{"compound": "TiMoB", "space_group": "Cmcm", "method": "r2SCAN meta-GGA", "ΔEf [eV atom⁻¹]": -0.63}
{"compound": "rhombohedral AlYSe₃", "space_group": "R3m", "method": "r2SCAN meta-GGA", "r2SCAN electronic dielectric constant": 6.05}